When heavily cadmium-doped ZnO (P63mc, 6.25% of the zinc replaced, 2.6×10²¹ dopant atoms/cm³) (periodic array of neutral dopants, at the undoped r2SCAN lattice, no spin-orbit coupling) is calculated with LAK on r2SCAN geometries (remark: not checked against measurements), the E_V(doped) − E_V(undoped) with the host cores aligned is 0.054 eV, the Bloch spectral weight of the VB edge is 94 %, the cadmium character of the valence band edge is 2.2 %, the ΔE_C on doping (host-core aligned) is -0.064 eV, the unfolded spectral weight of the conduction band minimum is 99 % and the percentage contribution of cadmium to the conduction band minimum (CBM) is 7.1 %. When F-43m SiGe containing 3.7×10²⁰ cm⁻³ of C_Ge defects (1.56% of Ge sites) (ordered alloy, periodic array of neutral dopants, at the undoped r2SCAN lattice, no spin-orbit coupling) is calculated with r2SCAN (remark: not checked against measurements), the E_V(doped) − E_V(undoped) with the host cores aligned is -0.008 eV, the Bloch spectral weight of the VB edge is 98 %, the carbon character of the valence band edge is 0.5 %, the ΔE_C on doping (host-core aligned) is -0.028 eV, the unfolded spectral weight of the conduction band minimum is 92 % and the percentage contribution of carbon to the conduction band minimum (CBM) is 1.3 %. We ran r2SCAN on GaAs (F-43m) with Be on 3.12% of the Ga sites (6.9×10²⁰ cm⁻³) (periodic array of neutral dopants, at the undoped r2SCAN lattice, no spin-orbit coupling) (remark: not checked against measurements) and found that its E_V(doped) − E_V(undoped) with the host cores aligned is 0.045 eV, its Bloch spectral weight of the VB edge is 99 %, its beryllium character of the valence band edge is 0.5 %, its ΔE_C on doping (host-core aligned) is 0.076 eV, its unfolded spectral weight of the conduction band minimum is 97 % and its percentage contribution of beryllium to the conduction band minimum (CBM) is 0.5 %. We ran TASK on r2SCAN geometries on β-Ga2O3 (C2/m) containing H_O defects at 9.5×10²⁰ cm⁻³ (1.67% of all O sites) (periodic array of neutral dopants, site beside 3 Ga (1 of them tetrahedral), at the undoped r2SCAN lattice, site symmetry m, no spin-orbit coupling) (remark: not checked against measurements; another form is close in energy, and other methods may prefer it) and found that its E_V(doped) − E_V(undoped) with the host cores aligned is -0.026 eV, its Bloch spectral weight of the VB edge is 93 %, its hydrogen character of the valence band edge is 0.1 %, its ΔE_C on doping (host-core aligned) is 0.056 eV, its unfolded spectral weight of the conduction band minimum is 96 % and its percentage contribution of hydrogen to the conduction band minimum (CBM) is 0.9 %. We ran LAK on r2SCAN geometries on F-43m GaAs containing 8.1×10²⁰ cm⁻³ of S_As defects (3.7% of As sites) (periodic array of neutral dopants, at the undoped r2SCAN lattice, no spin-orbit coupling) (remark: not checked against measurements) and found that its E_V(doped) − E_V(undoped) with the host cores aligned is -0.080 eV, its Bloch spectral weight of the VB edge is 97 %, its sulfur character of the valence band edge is 1.2 %, its ΔE_C on doping (host-core aligned) is -0.273 eV, its unfolded spectral weight of the conduction band minimum is 66 % and its percentage contribution of sulfur to the conduction band minimum (CBM) is 6.6 %. When heavily magnesium-doped GaN (P63mc, 2.78% of the gallium replaced, 1.2×10²¹ dopant atoms/cm³) (periodic array of neutral dopants, at the undoped r2SCAN lattice, no spin-orbit coupling) is calculated with TASK on r2SCAN geometries (remark: not checked against measurements), the E_V(doped) − E_V(undoped) with the host cores aligned is 0.061 eV, the Bloch spectral weight of the VB edge is 94 %, the magnesium character of the valence band edge is 0.5 %, the ΔE_C on doping (host-core aligned) is 0.102 eV, the unfolded spectral weight of the conduction band minimum is 98 % and the percentage contribution of magnesium to the conduction band minimum (CBM) is 0.2 %. We ran TASK on r2SCAN geometries on 4H-SiC (P63mc) with Sn on 2.08% of the Si sites (1.0×10²¹ cm⁻³) (periodic array of neutral dopants, site beside 4 C (hexagonal), at the undoped r2SCAN lattice, site symmetry 3m, no spin-orbit coupling) (remark: not checked against measurements; another form is close in energy, and other methods may prefer it) and found that its E_V(doped) − E_V(undoped) with the host cores aligned is 0.004 eV, its Bloch spectral weight of the VB edge is 97 %, its tin character of the valence band edge is 1.4 %, its ΔE_C on doping (host-core aligned) is 0.014 eV, its unfolded spectral weight of the conduction band minimum is 98 % and its percentage contribution of tin to the conduction band minimum (CBM) is 2.1 %. We ran LAK on r2SCAN+rVV10 geometries on 2H-MoSe2:As (P63/mmc, [As] = 6.7×10²⁰ cm⁻³, 2.08% of Se sites) (bulk layered crystal, periodic array of neutral dopants, at the undoped r2SCAN+rVV10 lattice, no spin-orbit coupling) (remark: not checked against measurements) and found that its E_V(doped) − E_V(undoped) with the host cores aligned is 0.087 eV, its Bloch spectral weight of the VB edge is 94 %, its arsenic character of the valence band edge is 3.0 %, its ΔE_C on doping (host-core aligned) is 0.028 eV, its unfolded spectral weight of the conduction band minimum is 98 % and its percentage contribution of arsenic to the conduction band minimum (CBM) is 0.1 %. When InAs (F-43m) with Ga on 6.25% of the In sites (1.1×10²¹ cm⁻³) (periodic array of neutral dopants, at the undoped r2SCAN+rVV10 lattice, no spin-orbit coupling) is calculated with HSE06 on r2SCAN geometries (remark: not checked against measurements), the E_V(doped) − E_V(undoped) with the host cores aligned is -0.014 eV, the Bloch spectral weight of the VB edge is 99 %, the gallium character of the valence band edge is 1.1 %, the ΔE_C on doping (host-core aligned) is -0.060 eV, the unfolded spectral weight of the conduction band minimum is 99 % and the percentage contribution of gallium to the conduction band minimum (CBM) is 3.7 %. When Si3Ge:Bi (P-4m2, [Bi] = 7.5×10²⁰ cm⁻³, 6.25% of Ge sites) (ordered alloy, periodic array of neutral dopants, at the undoped r2SCAN lattice, no spin-orbit coupling) is calculated with r2SCAN (remark: not checked against measurements), the E_V(doped) − E_V(undoped) with the host cores aligned is -0.028 eV, the Bloch spectral weight of the VB edge is 99 %, the bismuth character of the valence band edge is 2.7 %, the ΔE_C on doping (host-core aligned) is -0.198 eV, the unfolded spectral weight of the conduction band minimum is 88 % and the percentage contribution of bismuth to the conduction band minimum (CBM) is 8.0 %. When C2/m β-Ga2O3 with 4.17% B-for-Ga substitution (1.6×10²¹ dopants per cm³) (periodic array of neutral dopants, site beside 4 O, at the undoped r2SCAN lattice, site symmetry m, no spin-orbit coupling) is calculated with TASK on r2SCAN geometries (remark: not checked against measurements; another form is close in energy, and other methods may prefer it), the E_V(doped) − E_V(undoped) with the host cores aligned is 0.050 eV, the Bloch spectral weight of the VB edge is 72 %, the boron character of the valence band edge is 0.0 %, the ΔE_C on doping (host-core aligned) is 0.044 eV, the unfolded spectral weight of the conduction band minimum is 97 % and the percentage contribution of boron to the conduction band minimum (CBM) is 0.7 %. We ran HSE06 on r2SCAN geometries on heavily yttrium-doped ZnO (P63mc, 2.78% of the zinc replaced, 1.2×10²¹ dopant atoms/cm³) (periodic array of neutral dopants, at the undoped r2SCAN lattice, no spin-orbit coupling) (remark: not checked against measurements) and found that its E_V(doped) − E_V(undoped) with the host cores aligned is -0.027 eV, its Bloch spectral weight of the VB edge is 91 %, its yttrium character of the valence band edge is 0.1 %, its ΔE_C on doping (host-core aligned) is -0.106 eV, its unfolded spectral weight of the conduction band minimum is 96 % and its percentage contribution of yttrium to the conduction band minimum (CBM) is 1.7 %. When W-doped InGaZnO4 (R3m, 11.1% of Ga sites substituted, 1.4×10²¹ cm⁻³) (crystal with Ga and Zn in separate layers, periodic array of neutral dopants, at the undoped r2SCAN lattice, site symmetry m, no spin-orbit coupling) is calculated with HSE06 on r2SCAN geometries (remark: not checked against measurements; another form is close in energy, and other methods may prefer it), the E_V(doped) − E_V(undoped) with the host cores aligned is -0.058 eV, the Bloch spectral weight of the VB edge is 93 %, the tungsten character of the valence band edge is 0.4 %, the valence band edge spin splitting (minority minus majority) is 0.021 eV, the ΔE_C on doping (host-core aligned) is -0.121 eV and the unfolded spectral weight of the conduction band minimum is 98 %. When tin-doped P6₃mc GaN with 1.39% substitution on the gallium sublattice (6.1×10²⁰ dopant atoms/cm³) (periodic array of neutral dopants, at the undoped r2SCAN lattice, no spin-orbit coupling) is calculated with LAK on r2SCAN geometries (remark: not checked against measurements), the E_V(doped) − E_V(undoped) with the host cores aligned is -0.027 eV, the Bloch spectral weight of the VB edge is 99 %, the tin character of the valence band edge is 0.1 %, the ΔE_C on doping (host-core aligned) is -0.101 eV, the unfolded spectral weight of the conduction band minimum is 97 % and the percentage contribution of tin to the conduction band minimum (CBM) is 2.4 %. When 2H-WS2:P (P63/mmc, [P] = 5.7×10²⁰ cm⁻³, 1.56% of S sites) (bulk layered crystal, periodic array of neutral dopants, at the undoped r2SCAN+rVV10 lattice, no spin-orbit coupling) is calculated with r2SCAN on r2SCAN+rVV10 geometries (remark: not checked against measurements), the E_V(doped) − E_V(undoped) with the host cores aligned is 0.072 eV, the Bloch spectral weight of the VB edge is 96 %, the phosphorus character of the valence band edge is 2.4 %, the ΔE_C on doping (host-core aligned) is 0.021 eV, the unfolded spectral weight of the conduction band minimum is 98 % and the percentage contribution of phosphorus to the conduction band minimum (CBM) is 0.2 %. When heavily iodine-doped ZnO (P63mc, 2.78% of the oxygen replaced, 1.2×10²¹ dopant atoms/cm³) (periodic array of neutral dopants, at the undoped r2SCAN lattice, no spin-orbit coupling) is calculated with TASK on r2SCAN geometries (remark: not checked against measurements), the E_V(doped) − E_V(undoped) with the host cores aligned is 0.027 eV, the Bloch spectral weight of the VB edge is 90 %, the iodine character of the valence band edge is 1.8 %, the ΔE_C on doping (host-core aligned) is -0.031 eV, the unfolded spectral weight of the conduction band minimum is 95 % and the percentage contribution of iodine to the conduction band minimum (CBM) is 1.1 %.